When intermetallic RuRhGa$_2$ in P4/mmm is calculated with r2SCAN, the V/N is 13.5 Å3/atom.